Calculated properties

Calculations on a surface Ru atom (bonded to H and 9 Ru; level with the adsorbate-free surface's top heavy atom; one of 2 alike) beside the adsorbed product of the step NH2* → NH* + H* (earlier: NH2 is adsorbed alone) on clean Ru(0001) (θ = 0.99 nm⁻²) with PBEsol ΔSCF on r²SCAN+rVV10 geometries (remark: the product may have lower forms) yield a binding energy of the Ru 3d5/2 photoemission line (zero at the Fermi level, calibrated using one measured line) of 279.72 eV and a XPS chemical shift of Ru 3d5/2 from the substrate component of -0.27 eV.